According to r2SCAN, BaMg₄Ge₃ (space group P4/mmm) (r2SCAN structure) (remark: its Fermi surface is small, so slight doping could change this greatly) has an a-axis ρ₀λ figure of merit in the constant-mean-free-path approximation of 165 ×10⁻¹⁶ Ω m², a c-axis ρ₀λ figure of merit in the constant-mean-free-path approximation of 195 ×10⁻¹⁶ Ω m² and a ρ·λ (constant-MFP model, with ρ taken as 3/Tr σ) of 174 ×10⁻¹⁶ Ω m².